DFT results

Q: What does CCSD(T) with measured sublimation enthalpies give for the reaction MoOF4(g) + 1/2 (CH3)2NNH2(g) → Mo(s) + CO(g) + 1/2 N2(g) + 4 HF(g)?
A: The 298 K reaction enthalpy is 0.42 eV.